DFT results

When a short-circuited Re(0001)/HfO2(111)/Re(0001) capacitor with a polar Pca2_1 film (6 cation planes thick, hcp Re strained to fit the film, abrupt single-domain model, polarization counted from cubic fluorite) is calculated with PBEsol with a finer k-mesh on r2SCAN+rVV10 geometries (remark: the same calculation in HSE06 missed its lab check), the n-type Schottky barrier with polarisation pointing away from the interface is 1.66 eV, the n-type SBH (polarization into the interface) is 1.83 eV, the hole barrier Φ_h at the interface with negative bound polarization charge is 2.70 eV and the Schottky barrier for holes Φ_Bp (P toward the contact) is 2.53 eV.
When a shorted MIM structure with VN(001) plates and a (001)-oriented P4mm PbZr0.5Ti0.5O3 insulator (17 cation planes thick, ending in PbO, ordered alloy, rock-salt VN strained to fit the film, abrupt single-domain model) is calculated with PBEsol with a finer k-mesh on r2SCAN+rVV10 geometries (remark: the same calculation in HSE06 missed its lab check; carriers spilled into the film in r2SCAN+rVV10, so barriers and fields reflect a pinned band edge, not the interface), the n-type Schottky barrier with polarisation pointing away from the interface is -0.06 eV, the n-type SBH (polarization into the interface) is 0.46 eV, the hole barrier Φ_h at the interface with negative bound polarization charge is 2.45 eV and the Schottky barrier for holes Φ_Bp (P toward the contact) is 1.93 eV.
We ran r2SCAN+rVV10 on a wurtzite-phase Al0.67Sc0.33N (0001) layer between two grounded Ti-terminated TiN (111) contacts (8 cation planes thick, ordered alloy with zigzag chains of the rarer cation, rock-salt TiN strained to fit the film, single domain, with 1/3 O added for each outermost cation at its top interface, polarized away from the top interface) (remark: the same calculation in HSE06 missed its lab check; the electrode is strained by up to 5.6%; an interface reacted; sensitive to spin; carriers spilled into the film in r2SCAN+rVV10, so barriers and fields reflect a pinned band edge, not the interface) and found that its n-type Schottky barrier with polarisation pointing away from the interface is -0.22 eV, its n-type SBH (polarization into the interface) is 1.80 eV, its hole barrier Φ_h at the interface with negative bound polarization charge is 3.66 eV and its Schottky barrier for holes Φ_Bp (P toward the contact) is 1.64 eV.
When a wurtzite-phase Ga0.67Sc0.33N (0001) layer between two grounded C-terminated TiC (111) contacts (8 cation planes thick, ordered alloy with zigzag chains of the rarer cation, rock-salt TiC strained to fit the film, single domain) is calculated with LDA on r2SCAN+rVV10 geometries (remark: the same calculation in HSE06 missed its lab check; the electrode is strained by up to 6.3%; an electrode reconstructed; an interface reacted), the n-type Schottky barrier with polarisation pointing away from the interface is 1.30 eV, the n-type SBH (polarization into the interface) is 1.41 eV, the hole barrier Φ_h at the interface with negative bound polarization charge is 1.80 eV and the Schottky barrier for holes Φ_Bp (P toward the contact) is 1.69 eV.
When a wurtzite AlN(0001) capacitor with short-circuited Pt(111) electrodes (8 cation planes thick, fcc Pt strained to fit the film, abrupt single-domain model, with 1 N removed and 1 O added for each outermost cation at its top interface, polarized away from the top interface) is calculated with HSE06 band edges on the r2SCAN+rVV10 line-up (remark: this method missed its lab check; an electrode reconstructed), the n-type Schottky barrier with polarisation pointing away from the interface is 2.87 eV, the n-type SBH (polarization into the interface) is 3.57 eV, the hole barrier Φ_h at the interface with negative bound polarization charge is 2.82 eV and the Schottky barrier for holes Φ_Bp (P toward the contact) is 2.12 eV.
We ran TASK on r2SCAN+rVV10 geometries on a Pca2_1 Hf0.5Zr0.5O2(111) ferroelectric capacitor with Pt(111) electrodes under short-circuit boundary conditions (6 cation planes thick, ordered alloy, fcc Pt strained to fit the film, abrupt single-domain model, polarization counted from cubic fluorite, with Nb in place of all the outermost cations and 1/2 O added for each outermost cation at its top interface, polarized toward the top interface) (remark: the same calculation in HSE06 missed its lab check; an electrode reconstructed; rough, as the potential in the film isn't linear; the film became distorted at an interface) and found that its n-type Schottky barrier with polarisation pointing away from the interface is 2.96 eV, its n-type SBH (polarization into the interface) is 2.37 eV, its hole barrier Φ_h at the interface with negative bound polarization charge is 2.41 eV and its Schottky barrier for holes Φ_Bp (P toward the contact) is 2.99 eV.
When a shorted capacitor of wurtzite AlN (0001) between Ru(0001) electrodes (8 cation planes thick, hcp Ru strained to fit the film, abrupt single-domain model, with 1/3 N added for each outermost cation at its top interface, polarized toward the top interface) is calculated with r2SCAN+rVV10 (remark: the same calculation in HSE06 missed its lab check), the n-type Schottky barrier with polarisation pointing away from the interface is 3.10 eV, the n-type SBH (polarization into the interface) is 2.97 eV, the hole barrier Φ_h at the interface with negative bound polarization charge is 1.82 eV and the Schottky barrier for holes Φ_Bp (P toward the contact) is 1.95 eV.
We ran HSE06 band edges on the r2SCAN+rVV10 line-up on a wurtzite-phase Zn0.67Mg0.33O (0001) layer between two grounded Ni-terminated NiAl (001) contacts (8 cation planes thick, ordered alloy with zigzag chains of the rarer cation, CsCl-type NiAl strained to fit the film, abrupt single-domain model) (remark: this method missed its lab check; a band edge is near the Fermi level in r2SCAN+rVV10, so carriers may spill into the film) and found that its n-type Schottky barrier with polarisation pointing away from the interface is 0.38 eV, its n-type SBH (polarization into the interface) is 0.83 eV, its hole barrier Φ_h at the interface with negative bound polarization charge is 3.06 eV and its Schottky barrier for holes Φ_Bp (P toward the contact) is 2.62 eV.
When a short-circuited NiSi2(001)/ZrO2(001)/NiSi2(001) capacitor with a ferroelectric Pca2_1 film and Ni-terminated electrodes (8 cation planes thick, fluorite-type NiSi2 strained to fit the film, abrupt single-domain model, polarization counted from cubic fluorite) is calculated with PBEsol in Quantum ESPRESSO on r2SCAN+rVV10 geometries (remark: the same calculation in HSE06 missed its lab check; the electrode is strained by up to 5.8%), the n-type SBH (polarization into the interface) is 2.48 eV and the Schottky barrier for holes Φ_Bp (P toward the contact) is 1.34 eV.
We ran spin-polarized r2SCAN+rVV10 on geometries relaxed without spin on a wurtzite Al0.75Sc0.25N(0001) capacitor with short-circuited V(110) electrodes (8 cation planes thick, ordered alloy with zigzag chains of the rarer cation, bcc V strained to fit the film, single domain) (remark: the same calculation in HSE06 missed its lab check; the electrode is strained by up to 5.3%; an interface reacted) and found that its n-type Schottky barrier with polarisation pointing away from the interface is 1.15 eV, its n-type SBH (polarization into the interface) is 1.74 eV, its hole barrier Φ_h at the interface with negative bound polarization charge is 3.02 eV and its Schottky barrier for holes Φ_Bp (P toward the contact) is 2.43 eV.
When a short-circuited capacitor of tetragonal P4mm PbTiO3(001) with O-terminated IrO2(110) electrodes (11 cation planes thick, ending in PbO, rutile IrO2 strained to fit the film, single domain) is calculated with PBEsol with a finer k-mesh on r2SCAN+rVV10 geometries (remark: the same calculation in HSE06 missed its lab check; an electrode reconstructed; an interface reacted), the n-type Schottky barrier with polarisation pointing away from the interface is 1.08 eV, the n-type SBH (polarization into the interface) is 0.74 eV, the hole barrier Φ_h at the interface with negative bound polarization charge is 0.60 eV and the Schottky barrier for holes Φ_Bp (P toward the contact) is 0.94 eV.
When a wurtzite AlN(0001) capacitor with short-circuited V(111) electrodes (8 cation planes thick, bcc V strained to fit the film, abrupt single-domain model) is calculated with spin-polarized r2SCAN+rVV10 on geometries relaxed without spin (remark: the same calculation in HSE06 missed its lab check; an electrode reconstructed), the n-type Schottky barrier with polarisation pointing away from the interface is 2.65 eV, the n-type SBH (polarization into the interface) is 2.37 eV, the hole barrier Φ_h at the interface with negative bound polarization charge is 2.27 eV and the Schottky barrier for holes Φ_Bp (P toward the contact) is 2.55 eV.
We ran spin-polarized r2SCAN+rVV10 on geometries relaxed without spin on a short-circuited TiN(111)/Hf0.5Zr0.5O2(001)/TiN(111) capacitor with a polar Pca2_1 film and Ti-terminated electrodes (8 cation planes thick, ordered alloy, rock-salt TiN strained to fit the film, abrupt single-domain model, polarization counted from cubic fluorite, with Zr in place of all the outermost cations at its top interface, polarized away from the top interface) (remark: the same calculation in HSE06 missed its lab check; the film became distorted at an interface) and found that its n-type Schottky barrier with polarisation pointing away from the interface is 0.94 eV, its n-type SBH (polarization into the interface) is 0.38 eV, its hole barrier Φ_h at the interface with negative bound polarization charge is 3.64 eV and its Schottky barrier for holes Φ_Bp (P toward the contact) is 4.20 eV.
When a wurtzite AlN(0001) capacitor with short-circuited Ag(001) electrodes (8 cation planes thick, fcc Ag strained to fit the film, abrupt single-domain model) is calculated with PBEsol on r2SCAN+rVV10 geometries (remark: the same calculation in HSE06 missed its lab check; the electrode is strained by up to 7.0%; an electrode reconstructed), the n-type Schottky barrier with polarisation pointing away from the interface is 3.42 eV, the n-type SBH (polarization into the interface) is 2.05 eV, the hole barrier Φ_h at the interface with negative bound polarization charge is 0.76 eV and the Schottky barrier for holes Φ_Bp (P toward the contact) is 2.13 eV.
When a shorted capacitor of polar (Pca21) ZrO2 (001) between Ti-ended TiN(111) electrodes (8 cation planes thick, rock-salt TiN strained to fit the film, abrupt single-domain model, polarization counted from cubic fluorite, with 1/2 O removed for each outermost cation at its top interface, polarized toward the top interface) is calculated with TASK on r2SCAN+rVV10 geometries (remark: the same calculation in HSE06 missed its lab check; a band edge is near the Fermi level in r2SCAN+rVV10, so carriers may spill into the film; electrons in the film probably pin an interface's barrier), the n-type Schottky barrier with polarisation pointing away from the interface is 1.02 eV, the n-type SBH (polarization into the interface) is 0.10 eV, the hole barrier Φ_h at the interface with negative bound polarization charge is 4.12 eV and the Schottky barrier for holes Φ_Bp (P toward the contact) is 5.03 eV.
When a short-circuited IrO2(100)/Hf0.5Zr0.5O2(001)/IrO2(100) capacitor with a polar Pca2_1 film and O-terminated electrodes (8 cation planes thick, ordered alloy, rutile IrO2 strained to fit the film, abrupt single-domain model, polarization counted from cubic fluorite, with 1/2 O removed for each outermost cation at its top interface, polarized toward the top interface) is calculated with RPBE on r2SCAN+rVV10 geometries (remark: the same calculation in HSE06 missed its lab check; an electrode reconstructed; the film became distorted at an interface), the n-type Schottky barrier with polarisation pointing away from the interface is 3.24 eV, the n-type SBH (polarization into the interface) is 1.51 eV, the hole barrier Φ_h at the interface with negative bound polarization charge is 0.91 eV and the Schottky barrier for holes Φ_Bp (P toward the contact) is 2.63 eV.
When a shorted MIM structure with TiN(001) plates and a (001)-oriented P4mm PbZr0.5Ti0.5O3 insulator (16 cation planes thick, ending in (Zr,Ti)O2 below and PbO above, ordered alloy, rock-salt TiN strained to fit the film, abrupt single-domain model, polarized away from the top interface) is calculated with TASK on r2SCAN+rVV10 geometries (remark: the same calculation in HSE06 missed its lab check; the electrode is strained by up to 5.5%; sensitive to spin; carriers spilled into the film in r2SCAN+rVV10, so barriers and fields reflect a pinned band edge, not the interface; electrons in the film probably pin an interface's barrier), the n-type Schottky barrier with polarisation pointing away from the interface is 0.06 eV, the n-type SBH (polarization into the interface) is -0.23 eV, the hole barrier Φ_h at the interface with negative bound polarization charge is 3.34 eV and the Schottky barrier for holes Φ_Bp (P toward the contact) is 3.64 eV.
When a short-circuited CoSi2(001)/Hf0.5Zr0.5O2(001)/CoSi2(001) capacitor with a ferroelectric Pca2_1 film and Si-terminated electrodes (8 cation planes thick, ordered alloy, fluorite-type CoSi2 strained to fit the film, abrupt single-domain model, polarization counted from cubic fluorite, with 1/2 F added for each outermost cation at its top interface, polarized toward the top interface) is calculated with PBEsol on r2SCAN+rVV10 geometries (remark: the same calculation in HSE06 missed its lab check; the electrode is strained by up to 5.1%), the n-type Schottky barrier with polarisation pointing away from the interface is 1.27 eV, the n-type SBH (polarization into the interface) is 1.28 eV, the hole barrier Φ_h at the interface with negative bound polarization charge is 2.75 eV and the Schottky barrier for holes Φ_Bp (P toward the contact) is 2.74 eV.
We ran r2SCAN+rVV10 on a wurtzite Al0.67Sc0.33N(0001) capacitor with short-circuited Pt(111) electrodes (8 cation planes thick, ordered alloy with zigzag chains of the rarer cation, fcc Pt strained to fit the film, abrupt single-domain model, with Nb in place of the metal of the electrode's first plane at its top interface, polarized away from the top interface) (remark: the same calculation in HSE06 missed its lab check; an electrode reconstructed) and found that its n-type Schottky barrier with polarisation pointing away from the interface is 0.83 eV, its n-type SBH (polarization into the interface) is 2.28 eV, its hole barrier Φ_h at the interface with negative bound polarization charge is 2.57 eV and its Schottky barrier for holes Φ_Bp (P toward the contact) is 1.13 eV.
We ran PBEsol with a finer k-mesh on r2SCAN+rVV10 geometries on a shorted capacitor of polar (Pca21) Hf0.5Zr0.5O2 (111) between Ru(0001) electrodes (6 cation planes thick, ordered alloy, hcp Ru strained to fit the film, abrupt single-domain model, polarization counted from cubic fluorite, with Al in place of the metal of the electrode's first plane at its top interface, polarized away from the top interface) (remark: the same calculation in HSE06 missed its lab check) and found that its n-type Schottky barrier with polarisation pointing away from the interface is 0.93 eV, its n-type SBH (polarization into the interface) is 1.73 eV, its hole barrier Φ_h at the interface with negative bound polarization charge is 3.09 eV and its Schottky barrier for holes Φ_Bp (P toward the contact) is 2.29 eV.
When a wurtzite Al0.67Sc0.33N(0001) capacitor with Ru(0001) electrodes under short-circuit boundary conditions (8 cation planes thick, ordered alloy with zigzag chains of the rarer cation, hcp Ru strained to fit the film, abrupt single-domain model, with 2/3 N added for each outermost cation at its top interface, polarized away from the top interface) is calculated with LDA on r2SCAN+rVV10 geometries (remark: the same calculation in HSE06 missed its lab check), the n-type Schottky barrier with polarisation pointing away from the interface is 1.99 eV, the n-type SBH (polarization into the interface) is 1.27 eV, the hole barrier Φ_h at the interface with negative bound polarization charge is 0.60 eV and the Schottky barrier for holes Φ_Bp (P toward the contact) is 1.32 eV.
We ran r2SCAN+rVV10 on a shorted capacitor of polar (Pca21) Hf0.5Zr0.5O2 (001) on Ti-ended TiN(111) and under W(110) (8 cation planes thick, ordered alloy, rock-salt TiN and bcc W strained to fit the film, abrupt single-domain model, polarization counted from cubic fluorite, polarized away from the top interface) (remark: the same calculation in HSE06 missed its lab check; the film became distorted at an interface) and found that its n-type SBH (polarization into the interface) is 0.39 eV.
We ran PBEsol with a finer k-mesh on r2SCAN+rVV10 geometries on a shorted capacitor of tetragonal (P4mm) BaTiO3 (001) between Pt(001) electrodes (17 cation planes thick, ending in TiO2, fcc Pt strained to fit the film, abrupt single-domain model, with Sn in place of all the outermost cations at its top interface, polarized toward the top interface, reached by spontaneous reversal from the opposite polarity) (remark: the same calculation in HSE06 missed its lab check) and found that its n-type Schottky barrier with polarisation pointing away from the interface is 0.34 eV, its n-type SBH (polarization into the interface) is 1.35 eV, its hole barrier Φ_h at the interface with negative bound polarization charge is 1.51 eV and its Schottky barrier for holes Φ_Bp (P toward the contact) is 0.50 eV.
We ran HSE06 band edges on the r2SCAN+rVV10 line-up on a short-circuited Mo(110)/Hf0.5Zr0.5O2(001)/Mo(110) capacitor with a polar Pca2_1 film (8 cation planes thick, ordered alloy, bcc Mo strained to fit the film, single domain, polarization counted from cubic fluorite, with Sn in place of all the outermost cations at its top interface, polarized away from the top interface) (remark: this method missed its lab check; an interface reacted) and found that its n-type Schottky barrier with polarisation pointing away from the interface is 2.80 eV, its n-type SBH (polarization into the interface) is 1.92 eV, its hole barrier Φ_h at the interface with negative bound polarization charge is 2.95 eV and its Schottky barrier for holes Φ_Bp (P toward the contact) is 3.83 eV.
We ran PBEsol with a finer k-mesh on r2SCAN+rVV10 geometries on a Pca2_1 Hf0.5Zr0.5O2(111) ferroelectric capacitor with Ir(111) electrodes under short-circuit boundary conditions (6 cation planes thick, ordered alloy, fcc Ir strained to fit the film, abrupt single-domain model, polarization counted from cubic fluorite, with 1/2 O added for each outermost cation at its top interface, polarized toward the top interface) (remark: the same calculation in HSE06 missed its lab check) and found that its n-type Schottky barrier with polarisation pointing away from the interface is 1.89 eV, its n-type SBH (polarization into the interface) is 2.28 eV, its hole barrier Φ_h at the interface with negative bound polarization charge is 2.15 eV and its Schottky barrier for holes Φ_Bp (P toward the contact) is 1.76 eV.
We ran r2SCAN+rVV10 on a shorted capacitor of polar (Pca21) Hf0.5Zr0.5O2 (001) between RuAl(110) electrodes (8 cation planes thick, ordered alloy, CsCl-type RuAl strained to fit the film, abrupt single-domain model, polarization counted from cubic fluorite, with 1/2 O removed for each outermost cation at its top interface, polarized toward the top interface) (remark: the same calculation in HSE06 missed its lab check) and found that its n-type Schottky barrier with polarisation pointing away from the interface is 1.67 eV, its n-type SBH (polarization into the interface) is 1.63 eV, its hole barrier Φ_h at the interface with negative bound polarization charge is 2.95 eV and its Schottky barrier for holes Φ_Bp (P toward the contact) is 2.99 eV.
When a shorted capacitor of tetragonal (P42/nmc) ZrO2 (100) between Ru(0001) electrodes (8 cation planes thick, clamped to the polar phase's lattice, pseudocubic indices, fourfold axis in the plane along the polar phase's long axis, hcp Ru strained to fit the film, abrupt single-domain model) is calculated with PBEsol with a finer k-mesh on r2SCAN+rVV10 geometries (remark: the same calculation in HSE06 missed its lab check; the electrode is strained by up to 5.5%; the film's middle turned polar), the (φ_n,top + φ_n,bottom)/2 is 1.27 eV and the p-type SBH (average of both contacts) is 2.56 eV.
We ran PBEsol on r2SCAN+rVV10 geometries on an Ir(110)/m-ZrO2(001) (P21/c)/Ir(110) capacitor under short-circuit boundary conditions (8 cation planes thick, clamped to the polar phase's lattice, twofold axis a along the polar phase's long axis, fcc Ir strained to fit the film, abrupt single-domain model) (remark: the same calculation in HSE06 missed its lab check) and found that its (φ_n,top + φ_n,bottom)/2 is 1.17 eV and its p-type SBH (average of both contacts) is 2.46 eV.